DFT results

GGA-PBE predicts that Ba4HfZrTi2O12 [Amm2, no. 38] has a longest Zr–neighbour distance in the first coordination sphere of 2.135 Å.